We ran PBEsol ΔSCF on HSE06 geometries on an As atom (bonded to 1 Ga at 2.41 Å, 1 Al at 2.56 Å and 1 In at 2.69 Å; 4.2 Å from the defect's centre; 0.6 Å into the In0.5Ga0.5As from the interface) at an As dangling bond (backed by one As, one Ga and one In) with S in place of the As (charge -2; 1.0 Å into the In0.5Ga0.5As from the interface) in a stack of Al2O3 film on the As-terminated In0.5Ga0.5As(001) substrate (remark: atoms' shifts narrowly missed their lab check; one small model of the interface; the alloy is an ordered stand-in; includes a wider rearrangement of the stack) and found that its core-level As 3d binding-energy shift (relative to the mean line inside the In0.5Ga0.5As without the defect) is -0.91 eV, its initial-state part of the As 3d shift (relative to the mean line inside the In0.5Ga0.5As without the defect) is -0.97 eV and its final-state (screening) part of the As 3d shift (relative to the mean line inside the In0.5Ga0.5As without the defect) is 0.06 eV.
When Cl trapped at a vacancy in Nb (Im-3m) (Cl next to 5 Nb, including the vacancy's formation, Cl taken from Cl2 gas) is calculated with DFT-r2SCAN (remark: not checked against measurements), the solution energy (without zero-point energy) is 0.90 eV and the solution energy (with zero-point energy) is 0.92 eV.
When an O atom (bonded to 1 In, 2 Ga and 1 Zn; 3.02 Å from the defect) at interstitial H (charge +1; as a hydroxyl; nearest metals Ga at 2.4 Å, Ga at 2.5 Å, Ga at 2.6 Å, In at 2.8 Å and Zn at 2.8 Å) in amorphous indium gallium zinc oxide with an atomic ratio of In:Ga:Zn = 2:3:1 is calculated with HSE06 on r2SCAN geometries (remark: such values missed their lab check; a learned potential made the glass), the quadrupole coupling C_Q of ¹⁷O is 3.29 MHz.
When an O atom (bonded to 2 In and 2 Zn; 3.39 Å from the defect) at an O vacancy with one H 3.1 Å away (charge -1; as H on metal; the missing O was bonded to 1 In, 2 Ga and 1 Zn; the metals nearest to the vacant site are Zn at 1.6 Å, In at 2.0 Å, Ga at 2.3 Å, In at 3.2 Å and Ga at 3.4 Å) in InGaZnO4 in a low-density amorphous state at 5.24 g/cm³ is calculated with DFT-r2SCAN (remark: such values missed their lab check; a learned potential made the glass; it may ionize in a larger cell; metals trap two of the electrons, and in HSE06 such forms are almost never as stable as charge +1), the quadrupole coupling C_Q of ¹⁷O is 3.84 MHz and the field-gradient asymmetry η is 0.62.